DFT results

According to PBEsol, ScIn2YN4 [C2/m] has an energy of formation of -0.90 eV per atom.
At the SevenNet-l3i5 (machine-learned potential) level, Mg4Au3Ga [P4/mmm] shows an energy of formation of -0.51 eV per atom.
At the SevenNet-l3i5 (machine-learned potential) level, Na2ScInI4Br2 [P-1] shows an energy of formation of -1.31 eV per atom.
According to HSE06, Ba2CdBi2 [Cmc21] has an energy of formation of -0.93 eV per atom.
According to HSE06, Mg2LaNbO6 [I4/m] has an energy of formation of -2.45 eV per atom.
At the RPA@r2SCAN level, Ir3Ga2Al [P4/mmm] shows an energy of formation of -0.62 eV per atom.
At the r²SCAN level, CuRhSe2 [R-3m] shows an energy of formation of -0.23 eV per atom.
At the MACE-MPA-0 (machine-learned potential) level, CuHg2AlTe4 [Cm] shows an energy of formation of -0.24 eV per atom.
According to PET-OMat-S (machine-learned potential), ordered Ta1.75Nb0.25Pt [I4mm] has an energy of formation of -0.43 eV per atom.
At the mBEEF level, BaCaCd2Ag2 [P-3m1] shows an energy of formation of -0.39 eV per atom.
At the HSE06 level, TiW [Pmm2] (remark: doubtful: it includes the strain energy of another functional's geometry) shows an energy of formation of 0.09 eV per atom.
At the rev-vdW-DF2 level, Ga3AlNSb3 [Pmm2] shows an energy of formation of 0.07 eV per atom.
At the HSE06 level, MgGdPtGe2 [I-4m2] shows an energy of formation of -0.85 eV per atom.
According to HSE06, KSnAs [P3m1] has an energy of formation of -0.43 eV per atom.
At the PBEsol level, AgCuIn2Te4 [I-4] shows an energy of formation of -0.22 eV per atom.
At the r2SCAN+D3(BJ) level, Zn4SeS3F4 [P1] shows an energy of formation of -1.47 eV per atom.
At the PBEsol level, CsLiTeBr5Cl [P1] shows an energy of formation of -1.15 eV per atom.
According to rev-vdW-DF2, Al4TeSe2S [Pm] (remark: doubtful: it includes the strain energy of another functional's geometry) has an energy of formation of -0.69 eV per atom.
According to LDA, HfZrPtSe6 [P3m1] (remark: doubtful: it includes the strain energy of another functional's geometry) has an energy of formation of -1.01 eV per atom.
According to PBEsol, Sn2Ge9Si [P3m1] has an energy of formation of 0.05 eV per atom.
According to HSE06, Ca2Pd [I4/mmm] (remark: doubtful: it includes the strain energy of another functional's geometry) has an energy of formation of -0.53 eV per atom.
At the rMS-RPBEl level, Ta2NbIr [Fm-3m] shows an energy of formation of -0.41 eV per atom.
According to optB86b-vdW, MgLaY [I4mm] (remark: doubtful: it includes the strain energy of another functional's geometry) has an energy of formation of -0.05 eV per atom.
At the r²SCAN level, Mg5ZrPd3Zn3 [Imm2] shows an energy of formation of -0.41 eV per atom.